DFT results

SiHN(C(CH3)(NCH3))(CH3) on Ru(10-11) was studied in rev-vdW-DF2 (remark: some starts fell apart, so it may be short-lived), where its net Bader charge of the adsorbate equals -0.14 e, its adsorbate-induced work function change, one adsorbate per 0.93 nm² equals -1.12 eV and its highest unscaled harmonic adsorbate frequency ω_max equals 3032 cm⁻¹.